{"compound": "trigonal Sn2Ge7Si3", "space_group": "P3m1, no. 156", "system": "point defect V_{Ge}⁰ (site 3 of 7), supercell of 36 atoms", "method": "hybrid DFT (HSE06)", "remark": "doubtful: the moment doesn't fit the electron count, so bands are partly filled on this k-mesh", "computed HOMO-LUMO energy gap ΔEHL [eV]": 0.000, "net spin magnetic moment per cell [Bohr magnetons]": 2.983, "maximum spin magnetic moment on a single atom [Bohr magnetons]": 0.163}
{"compound": "tetragonal MoTaN(100)", "space_group": "P4/nmm, no. 129", "system": "thickness t = 7.7 Å", "method": "DFT (LDA)", "remark": "doubtful: it includes the strain energy of another functional's geometry", "specific surface energy [J m⁻²]": 3.81}
{"compound": "cubic Mo4NbY", "space_group": "F-43m, no. 216", "system": "point defect Nb_{Y}⁰, 24-atom supercell, elemental reference states", "method": "DFT-PBE", "remark": "doubtful: it includes the strain energy of another functional's geometry", "formation energy E_f [eV]": -0.12}
{"compound": "monoclinic ordered GaP0.5As0.5", "space_group": "Cm, no. 8", "system": "point defect Se_{As}, biaxially strained by -0.75% in the (11-20) plane ({110} in cubic notation), 11.1% replaced by selenium", "method": "PBE+D3", "computed width of the largest electronic gap close to EF [eV]": 1.059, "computed HOMO-LUMO energy gap ΔEHL [eV]": 0.000, "experiment": "undoped GaP0.5As0.5 (alloy, F-43m): band gap 2.05 eV"}
{"compound": "cubic BaK", "space_group": "Pm-3m, no. 221", "method": "LDA (VWN)", "density of electronic states g(E) within roughly 0.4 eV on either side of the Fermi level [states/eV per atom]": 1.454}
{"compound": "tetragonal Ti2ZrPb3O9", "space_group": "P4mm, no. 99", "system": "point defect V_{O}⁰ (site 4 of 6), 30-atom supercell, elemental reference states", "method": "DFT-PBE", "formation energy E_f [eV]": 5.05}
{"compound": "alpha-vanadium pentoxide", "system": "free-standing 2D crystal, 2 layers thick", "method": "PBE+D3(BJ)", "electron affinity χ [eV]": 6.81, "experiment": "V2O5 (Pmmn): electron affinity 6.46 eV"}
{"compound": "Co2B (dicobalt boride)", "system": "film with its surfaces parallel to the (101) planes, ~8 Å thick, outermost B replaced by C", "method": "DFT-PBEsol", "density of electronic states g(E) within roughly 0.2 eV on either side of the Fermi level [states/eV per atom]": 1.183, "spin polarization P close to the Fermi level [%]": -53.64, "maximum spin magnetic moment on a single atom [Bohr magnetons]": 1.153}
{"compound": "Pb3Si2C3", "system": "sheet", "method": "DFT-PBEsol", "density of electronic states g(E) within roughly 0.4 eV on either side of the Fermi level [states/eV per atom]": 0.208}
{"compound": "rhombohedral Al3In2P2As3(11-20)", "space_group": "R3m, no. 160", "system": "thickness t = 6.2 Å", "method": "DFT-PBE", "computed bandgap energy [eV]": 0.55}
{"compound": "tetragonal MnZrBa2O6", "space_group": "P4/mmm, no. 123", "method": "DFT-PBEsol", "remark": "not the ground state; doubtful: it includes the strain energy of another functional's geometry", "enthalpy of formation [eV/atom]": -2.83}
{"compound": "monoclinic GaIn3As2Sb2", "space_group": "Pm, no. 6", "system": "point defect In_{i}⁰, 32-atom supercell, elemental reference states", "method": "DFT (LDA)", "remark": "doubtful: it includes the strain energy of another functional's geometry", "formation energy E_f [eV]": 0.86}
{"compound": "Ag2GaSn", "space_group": "P-6m2", "system": "(11-20) surface, 6.5 Å film", "method": "PET-OMAD-S (machine-learned potential)", "specific surface energy [J m⁻²]": 0.47}
{"compound": "CsKF2", "space_group": "P4/mmm", "method": "rSCAN", "electron band mass [mₑ]": 0.49}
{"compound": "hexagonal TaTiSi2", "space_group": "P-6m2, no. 187", "system": "point defect Al_{Si}, sublattice concentration 1/18", "method": "DFT (r2SCAN)", "density of electronic states g(E) within roughly 0.4 eV on either side of the Fermi level [states/eV per atom]": 0.460}
{"compound": "tetragonal ordered PbS0.5Se0.5(110)", "space_group": "P4/mmm, no. 123", "system": "thickness t = 8.9 Å", "method": "DFT (LDA)", "mean distance to the closest neighbouring atom [angstrom]": 2.869, "film thickness t from the outermost nuclear positions [angstrom]": 5.885, "shortest nearest-neighbor distance [angstrom]": 2.792}
{"compound": "skutterudite rhodium triantimonide", "method": "DFT-PBEsol", "computed HOMO-LUMO energy gap ΔEHL [eV]": 0.000}
{"compound": "trigonal AlGa2As2Sb(11-20)", "space_group": "P3m1, no. 156", "system": "thickness t = 10.3 Å", "method": "DFT (LDA)", "IP [eV]": 5.08}
{"compound": "SrFe2As2", "space_group": "I4/mmm", "system": "neutral Sr vacancy, 25-atom cell", "method": "DFT (r2SCAN)", "remark": "doubtful: the cells may be in different spin or electronic states, so their differences needn't come from the stated change", "density of electronic states g(E) within roughly 0.4 eV on either side of the Fermi level [states/eV per atom]": 0.783, "spin polarization P close to the Fermi level [%]": -30.86, "net spin magnetic moment per cell [Bohr magnetons]": 24.27, "maximum spin magnetic moment on a single atom [Bohr magnetons]": 2.478}
{"compound": "rhombohedral Ga2AlScN4", "space_group": "R3m, no. 160", "system": "point defect Al_{Ga}⁰ (site 1 of 2), (0001)-oriented, in-plane biaxial strain of +0.8%, supercell size 32 atoms", "method": "DFT-PBE", "average nearest-neighbor outward relaxation at the defect site [angstrom]": -0.041, "max. displacement of host atoms [angstrom]": 0.043}
{"compound": "monoclinic FeNi(001)", "space_group": "P2/m, no. 10", "system": "thickness t = 6.2 Å", "method": "DFT-PBE", "specific surface energy [J m⁻²]": 1.95}
{"compound": "BaPb3", "space_group": "R-3m", "method": "PET-OMAD-S (machine-learned potential)", "volume per atom [Å³/atom]": 32.7}
{"compound": "trigonal ZrSiC2", "space_group": "P3m1, no. 156", "system": "point defect Nb_{Zr} (site 1 of 3), x_Nb = 16.7%", "method": "WC", "remark": "doubtful: the moment doesn't fit the electron count, so bands are partly filled on this k-mesh", "computed HOMO-LUMO energy gap ΔEHL [eV]": 0.000}
{"compound": "trigonal HgMg3Cd4S4Se4", "space_group": "P3m1, no. 156", "method": "DFT-PBE", "directionally averaged hole effective mass (harmonic mean) [mₑ]": 0.365}
{"compound": "trirutile magnesium antimonate(100)", "system": "thickness t = 7.1 Å", "method": "PBE0@PBE", "electron affinity χ [eV]": 5.64}
{"compound": "orthorhombic Ga3InSb2As2", "space_group": "Amm2, no. 38", "method": "PET-OMat-S (machine-learned potential)", "polycrystalline P-wave velocity [km/s]": 4.024, "polycrystalline transverse sound velocity [km/s]": 2.311, "Debye temperature from elastic constants [K]": 250.5}
{"compound": "monoclinic ordered MoS1.5Se0.5", "space_group": "P2_1/m, no. 11", "system": "free-standing 2D crystal, 2 layers thick", "method": "DFT (r2SCAN)", "IP [eV]": 5.21}
{"compound": "Y2O3", "space_group": "R-3c", "system": "(0001) surface, 7.6 Å film", "method": "DFT-PBE", "specific surface energy [J m⁻²]": 1.33, "experiment": "Y2O3 (cubic, Ia-3): mean surface energy 1.66 J/m² (surface enthalpy)"}
{"compound": "tetragonal GaPO4 (gallium phosphate)", "space_group": "I-4, no. 82", "system": "(100) slab, thickness t = 7.4 Å", "method": "DFT-PBEsol", "specific surface energy [J m⁻²]": 0.92}
{"compound": "monoclinic Sn5Si7", "space_group": "Cm, no. 8", "system": "point defect As_{Si} (site 2 of 7), x_As = 4.76%", "method": "DFT-PBEsol", "remark": "doubtful", "density of electronic states g(E) within roughly 0.4 eV on either side of the Fermi level [states/eV per atom]": 0.146}
{"compound": "rhombohedral BiSbSe3", "space_group": "R3m, no. 160", "system": "free-standing 2D crystal, 2 layers thick", "method": "PBE+D3(BJ)", "remark": "doubtful", "electron affinity χ [eV]": 4.95}
{"compound": "orthorhombic SnNi3", "space_group": "Pmmn, no. 59", "method": "DFT-PBEsol", "remark": "doubtful", "density of electronic states g(E) within roughly 0.2 eV on either side of the Fermi level [states/eV per atom]": 0.632}